First-principles data

| compound | system | theory | remark | result |
|---|---|---|---|---|
| bare W(110) | reaction Hf(NMe2)4 → Hf(NMe2)3* + NMe2* (Hf(NMe2)4 = tetrakis(dimethylamido)hafnium) at a full inhibitor layer of (3-aminopropyl)triethoxysilane (bound by APTES → SiC7H18NO2* + C2H5O*; 1.3 per nm²), 1.48 nm² cell | r2SCAN+rVV10 | an unconfirmed saddle; the reference layer relaxed to a lower form | net Bader charge of the reacting W atom at the TS 0.34 e; net Bader charge of the reacting Hf atom at the TS 2.31 e; net Bader charge of the reacting N atom at the TS -1.16 e |
| W-terminated WC(0001), bare | reaction HfCp(NMe2)3 → C11H22HfN3* + H* (by C-H scission; HfCp(NMe2)3 = (cyclopentadienyl)tris(dimethylamido)hafnium), in-plane cell area 0.88 nm² | r2SCAN+rVV10 | crowded by its periodic images | net Bader charge of the reacting W atom at the TS 0.85 e; net Bader charge of the reacting C atom at the TS 0.16 e; net Bader charge of the reacting H atom at the TS -0.17 e |